Computed values

| formula | space group | system | theory | remark | result |
|---|---|---|---|---|---|
| Br₄In₂Se | #139 | - | MACE-MPA-0 (machine-learned potential) | - | formation energy per atom -0.6 eV atom⁻¹ |
| CaOsPtSi₂ | #119 | - | DFT-HSE06 | - | B_0 150 GPa |
| Ta4NiIr7 | C2/m | - | DFT-r2SCAN | without LO-TO splitting | ω_max(Γ) 208 cm^-1 |
| GaAlN2 | P4/mmm | +3% uniaxial strain along [100], other dimensions held | DFT-r2SCAN | - | strain energy 13.38 meV/atom; uniaxial tensile stress (negative in compression) 15.74 GPa |